Calculated properties

1. Ag1 Au1 In2 O4 in P2/m, #10: LDA (remark: doubtful: it includes the strain energy of another functional's geometry) energy relative to the composition-weighted average of AgInO₂ and AuInO₂ in their R-3m forms -9.103 meV/atom